Q: What does r²SCAN give for Tl5Te2I (No. 140)?
A: The total magnetic moment per atom is 0.00 μB per atom.

Task: estimate the r2SCAN+rVV10 result for CaCdSn (P-62m).
Answer: total magnetic moment per atom 0.00 μB per atom

Q: What does GGA-PBE give for π-phase Al9FeMg3Si5?
A: The total magnetic moment per atom is 0.00 μB per atom.

Task: estimate the r2SCAN+rVV10 result for PbGeTe3 (No. 14).
Answer: total magnetic moment per atom 0.00 μB per atom

Task: estimate the r2SCAN+D3 result for LuSb3F12 (No. 8).
Answer: total magnetic moment per atom 0.00 μB per atom

Task: estimate the LAK result for ZnLi4P2 (No. 160).
Answer: total magnetic moment per atom 0.00 μB per atom

Q: What does r²SCAN give for sodium metaaluminate (No. 194)?
A: The total magnetic moment per atom is 0.00 μB per atom.

Task: estimate the r²SCAN result for Pt3La7 (No. 186).
Answer: total magnetic moment per atom 0.00 μB per atom

Task: estimate the r²SCAN result for HfCr2MgN4 (No. 10).
Answer: total magnetic moment per atom 0.00 μB per atom

Q: What does r2SCAN+rVV10 give for TiICl2 (C2/m)?
A: The total magnetic moment per atom is 0.25 μB per atom.

Task: estimate the r²SCAN result for AgNa2Sb (No. 63).
Answer: total magnetic moment per atom 0.00 μB per atom

Task: estimate the r²SCAN result for SnPtScLi (No. 216).
Answer: total magnetic moment per atom 0.00 μB per atom

Q: What does r2SCAN+U give for Fe2BiNaO5 (No. 123)?
A: The total magnetic moment per atom is 0.00 μB per atom.

Task: estimate the r²SCAN result for UKF4 (No. 174).
Answer: total magnetic moment per atom 0.50 μB per atom

Task: estimate the r²SCAN result for Fe2LiKO4 (No. 190).
Answer: total magnetic moment per atom 0.00 μB per atom

Task: estimate the r²SCAN result for YBaKF6 (No. 216).
Answer: total magnetic moment per atom 0.00 μB per atom

Q: What does r²SCAN give for CrCaSiO4 (No. 15)?
A: The total magnetic moment per atom is 0.00 μB per atom.

Q: What does r2SCAN+U give for MnCoCuF6 (No. 5)?
A: The total magnetic moment per atom is 0.78 μB per atom.

Q: What does r²SCAN give for RuScMg2O6 (No. 146)?
A: The total magnetic moment per atom is 0.00 μB per atom.

Task: estimate the r²SCAN result for Na3OCl (No. 148).
Answer: total magnetic moment per atom 0.00 μB per atom

Task: estimate the GGA-PBE result for W2Hf3Si3 (No. 193).
Answer: total magnetic moment per atom 0.00 μB per atom

Task: estimate the r2SCAN+rVV10 result for BaCrSe3 (P63/mmc).
Answer: total magnetic moment per atom 0.00 μB per atom

Q: What does r2SCAN+D4 give for cinnabar-type mercuric selenide?
A: The total magnetic moment per atom is 0.00 μB per atom.

Q: What does r²SCAN give for hafnium titanate (No. 119)?
A: The total magnetic moment per atom is 0.00 μB per atom.

Task: estimate the r2SCAN+rVV10 result for CrO2F2 (P21/c).
Answer: total magnetic moment per atom 0.00 μB per atom

Task: estimate the r²SCAN result for LuCa2F7 (No. 67).
Answer: total magnetic moment per atom 0.00 μB per atom

Q: What does r²SCAN give for Rh7Sc8 (No. 221)?
A: The total magnetic moment per atom is 0.00 μB per atom.

Q: What does GGA-PBE give for Rh2Si (No. 225)?
A: The total magnetic moment per atom is 0.00 μB per atom.

Task: estimate the r2SCAN+U result for CrAs2O7 (No. 14).
Answer: total magnetic moment per atom 0.20 μB per atom

Task: estimate the HSEsol result for Rb2TiTeSe2 (Cmcm).
Answer: total magnetic moment per atom 0.00 μB per atom

Q: What does GGA-PBE give for Tl4GeTe3 (No. 140)?
A: The total magnetic moment per atom is 0.00 μB per atom.

Q: What does GGA-PBE give for VMnCoAl (P42/mmc)?
A: The total magnetic moment per atom is 0.00 μB per atom.